DFT results

compound  system  theory  remark  nuclear quadrupole interaction constant C_Q(¹¹⁵In) [MHz]
amorphous InGaZnO4 (cooled at 3 K/ps)  In atom (bonded to 5 O; to 6 O without the defect; 3.52 Å from the defect) at an O vacancy holding one H (charge -1; as H on metal; the missing O was bonded to 2 In and 1 Ga; nearest metals Ga at 1.7 Å, In at 1.8 Å, In at 2.2 Å, Ga at 3.3 Å and Zn at 3.5 Å)  LAK on r²SCAN geometries  such values missed their lab check, which had only other elements; a learned potential made the glass; it may ionize in a larger cell; metals trap two of the electrons, and in HSE06 such forms are almost never as stable as charge +1  199